Simulation summary

| Compound | Symmetry | System | Functional | Remark | Result |
|---|---|---|---|---|---|
| La2AlSi | Pmc21 | - | DFT (LDA) | - | near-Fermi-level density of states (DOS, window half-width ≈ 0.2 eV) 1.004 states/eV per atom |
| Ru4ScSn6(001) surface | I-42m, #121 | thickness t = 9.8 Å | DFT-r2SCAN | - | electron work function 4.8 eV |
| NbTe2 | P63/mmc | sheet, 1 layer | rVV10 | - | formation energy -0.2 eV per atom |
| Br2Cl4LuSc | C2, #5 | - | Hartree-Fock | doubtful: it includes the strain energy of another functional's geometry | ΔH_mix relative to ScCl2Br (C2/m) and LuCl2Br (C2/m) 0.554 meV per atom |
| FePdSi2Y(100) surface | I-4m2, #119 | thickness t = 9.9 Å | DFT-HSE06 | doubtful: it includes the strain energy of another functional's geometry | surface energy σ 1.1 J/m^2 |
| CGaTa2 MAX phase | - | Ge at the C position, 1 of 8 replaced | DFT-PBEsol | - | ΔE_sub 4.8 eV |
| Cu5ScSn2 | P4/mmm, #123 | Y at the Sc position, 1 of 4 replaced | vdW-DF2 | - | near-Fermi-level density of states (DOS, window half-width ≈ 0.4 eV) 0.331 states/eV per atom |
| AgRa2ReS5O | I4mm | - | SCAN | - | calculated electronic band gap 0.0 eV |